* Re substituting for Mo at the Σ3 (111)[1-10] symmetric tilt grain boundary in bcc Mo, 1 Re atom per 0.17 nm² of GB, loaded normal to the GB at 0 K, lateral dimensions fixed, 30-site bicrystal, minimum width 4.5 Å, GB spacing 14 Å, strain relative to the clean bicrystal length, tension positive: PBEsol normal stress under 18% tensile strain 37.7 GPa